formula, symmetry, system, theory, ¹⁷O isotropic hyperfine coupling constant [MHz], "axial component of the ¹⁷O hyperfine tensor, (A∥ − A_iso)/2 [MHz]", oxygen-17 quadrupole coupling constant (QCC) [MHz], local spin population from Voronoi analysis [electrons]
theta-Al2O3, No. 12, "magnesium substituting for aluminum (MgAl), charge +1, spin 1, on the Al site with 6 O at a mean 1.93 Å, about Cs symmetry, nucleus: O with 3 Al at 1.77 to 1.90 Å, 3.06 Å from the atom with the most spin", PBEsol on HSE06 geometries, -2.04, -4.22, 1.78, 0.056